Computed values

C13H15N3O2 (P21/m) by r²SCAN+rVV10 -> mean Bader atomic volume of carbon 8.5 Å3, mean Bader atomic volume of hydrogen 6.6 Å3, mean Bader atomic volume of oxygen 19.7 Å3, mean Bader atomic volume of nitrogen 11.1 Å3
MgCrSF5 (P1) by r²SCAN+U -> B/G 2.87, longitudinal acoustic velocity 2.86 km/s, sound velocity v<sub>T</sub> (shear mode) 1.39 km/s, mean acoustic wave velocity 1.57 km/s, Debye temp. 178 K, minimum lattice thermal conductivity 0.46 W/m·K
K3Bi3UTe8 (R-3m) by r²SCAN+rVV10 -> energy above the convex hull 32 meV atom⁻¹, cohesive energy (E<sub>coh</sub>) 3.19 eV atom⁻¹, D<sub>calc</sub> 5.77 g/cc, formation energy E<sub>f</sub> calculated with spin–orbit coupling (SOC) -0.708 eV atom⁻¹
BiSeAt (P3m1) by r²SCAN+rVV10 -> DOS effective mass m<sub>d</sub>* of the conduction band 0.55 m₀, 300 K effective density of conduction-band states N<sub>C</sub> 1e+19 cm^-3, gap to the next-higher conduction band 0.78 eV, m<sub>h</sub> 0.73 m₀, hole density-of-states effective mass 3.8 m₀, N<sub>V</sub> (300 K) 1.8e+20 cm^-3
Cs3MoF7 (P4/mbm) by r²SCAN+U shifted to the HSE06 gap -> calculated blueshift of the absorption onset from the bandgap 3.20 eV, direct absorption edge (α = 10 μm⁻¹) 6.05 eV, direct optical absorption coefficient α at λ = 589 nm 0.00 per μm, maximum theoretical PV efficiency for a 0.5-micrometer-thick absorber (direct absorption only) 0.1 %
orthorhombic Li<sub>2</sub>PaO<sub>3</sub> (lithium protactinium oxide) (Cmmm) by HSE -> calculated smallest direct gap 1.58 eV
monoclinic Y<sub>3</sub>Au<sub>2</sub>Ge<sub>4</sub> (yttrium gold germanide) (C2/m) by r²SCAN -> ρ × λ (worst axis) 33.2 ×10⁻¹⁶ Ω m²
monoclinic RbPaVO<sub>5</sub> (rubidium protactinium vanadium oxide) (C2/c) by r²SCAN -> Curie point T<sub>c</sub> 28 K, mean-field ordering temperature 38 K, Curie–Weiss temperature 38 K, total magnon bandwidth W<sub>mag</sub> 34 meV, spin-wave stiffness constant D 91 meV Å², micromagnetic exchange constant 0.27 pJ/m
langasite-type BTGS by HSE -> calculated E<sub>g</sub> 5.63 eV
CoAlSi (P21/m) by r²SCAN -> real permittivity ε′ at 633 nm 3.6, imaginary part of the dielectric function at 633 nm 12
BaAgAl (P21/c) by r²SCAN -> ω<sub>p</sub> 2.25 eV, rms Fermi velocity ⟨v_F²⟩^(1/2) 4.01 ×10⁵ m/s, product of resistivity and mean free path 40.6 ×10⁻¹⁶ Ω m², smallest intraband plasma frequency 2.00 eV, ħω_p (max) 2.65 eV, best-axis ρλ 31.4 ×10⁻¹⁶ Ω m²
monoclinic Cs<sub>2</sub>GeS<sub>3</sub> (C2/m) by r²SCAN+rVV10 -> volume 33.4 Å^3/atom
monoclinic intermetallic MgAg<sub>4</sub> (C2/m) by r²SCAN -> N(E<sub>F</sub>) 0.27 per eV per atom
cubic Ra<sub>2</sub>LaIrO<sub>6</sub> (radium lanthanum iridium oxide) (Fm-3m) by r²SCAN -> mean Bader atomic volume of radium 26.4 Å3, mean Bader atomic volume of lanthanum 17.3 Å3, mean Bader atomic volume of iridium 11.1 Å3, mean Bader atomic volume of oxygen 13.5 Å3
Zn3O(SO4)2 (Cmcm) by r²SCAN -> conduction-band effective mass along c 0.43 m₀, electron mass parallel to the a-axis 0.46 m₀, electron mass parallel to the b-axis 0.49 m₀
monoclinic FeAlO(PO<sub>4</sub>) (P2<sub>1</sub>/c) by r²SCAN+U -> first-order pressure coefficient of the electronic gap -5.7 meV/GPa, calculated band gap volume deformation potential 0.51 eV, calculated change in the smallest direct energy gap per unit volumetric strain 0.50 eV, d ln μ/d ln V of the magnetic moment μ 0.03, bulk modulus B 90.1 GPa
rhombohedral intermetallic SrAu<sub>9</sub>In<sub>2</sub> (R-3m) by r²SCAN -> mean ε2 over 800–2500 nm (interband only, no Drude term) 43
monoclinic TlAgInBr<sub>5</sub> (thallium silver indium bromide) (C2/c) by r²SCAN+rVV10 -> principal component of the electric field gradient at the thallium site -11.3 ×10²¹ V/m², η of the EFG at Tl 0.76, principal component of the electric field gradient at the silver site -12.5 ×10²¹ V/m², η of the EFG at Ag 0.05, principal component of the electric field gradient at the indium site -2.99 ×10²¹ V/m², η of the EFG at In 0.25
tetragonal Ti<sub>8</sub>Sb (titanium antimonide) (I4/mmm) by r²SCAN -> DOS at the Fermi level (SOC included) 1.11 per eV per atom
monoclinic RbScGeS<sub>4</sub> (P2<sub>1</sub>/m) by r²SCAN+rVV10 shifted to the HSE06 gap -> calculated blueshift of the absorption onset from the bandgap 0.40 eV, direct absorption edge (α = 10 μm⁻¹) 3.82 eV, direct optical absorption coefficient α at λ = 589 nm 0.00 per μm, maximum theoretical PV efficiency for a 0.5-micrometer-thick absorber (direct absorption only) 3.1 %
orthorhombic Ca<sub>3</sub>Zn<sub>6</sub>Ge<sub>5</sub> (calcium zinc germanide) (Pmmn) by r²SCAN -> volume 19.3 Å^3/atom
orthorhombic C<sub>2</sub>H<sub>8</sub>Br<sub>2</sub>CdN<sub>4</sub>S<sub>2</sub> (Pnma) by r²SCAN+rVV10 -> average partial charge on cadmium by Bader partitioning 0.99 e, average partial charge on carbon by Bader partitioning 1.05 e, average partial charge on nitrogen by Bader partitioning -1.30 e, average partial charge on hydrogen by Bader partitioning 0.47 e, average partial charge on sulfur by Bader partitioning -0.16 e, average partial charge on bromine by Bader partitioning -0.66 e
Cm5Nb2O12 (C2/m) by r²SCAN shifted to the HSE06 gap -> refractive index n<sub>b</sub> at 589 nm 1.63, real part of the refractive index for E ∥ c at 589 nm 2.23, refractive index at 589 nm normal to the bc plane 2.31
monoclinic YCu<sub>11</sub>Si (yttrium copper silicide) (C2/m) by r²SCAN -> ρ × λ (worst axis) 15.4 ×10⁻¹⁶ Ω m²
tetragonal intermetallic MgGa<sub>2</sub>Bi (P4/mmm) by r²SCAN -> real permittivity ε′ at 633 nm -23, imaginary part of the dielectric function at 633 nm 32
Ni2CuZn5 (I4/mmm) by r²SCAN -> calculated E<sub>g</sub> 0.00 eV
Cs3La2US6 (C2/m) by r²SCAN+rVV10 -> maximum sphere-projected spin moment 2.57 μ_B
tetragonal Mg<sub>2</sub>Pt<sub>9</sub>Sb (magnesium platinum antimonide) (P4/mmm) by r²SCAN -> volume 15.6 Å^3/atom
orthorhombic SrHAsO<sub>4</sub>·H<sub>2</sub>O (Pbca) by r²SCAN -> ΔE<sub>f</sub> -1.73 eV atom⁻¹
hexagonal intermetallic ScZnGa (P6<sub>3</sub>/mmc) by r²SCAN -> real permittivity ε′ at 633 nm -0.29, imaginary part of the dielectric function at 633 nm 14
tetragonal VNi<sub>9</sub>Sb<sub>2</sub> (vanadium nickel antimonide) (P4/mmm) by r²SCAN -> volume 12.0 Å^3/atom
rhombohedral intermetallic Y<sub>2</sub>Fe<sub>2</sub>Co<sub>15</sub> (R-3m) by r²SCAN -> average partial charge on yttrium by Bader partitioning 1.70 e, average partial charge on iron by Bader partitioning 0.27 e, average partial charge on cobalt by Bader partitioning -0.26 e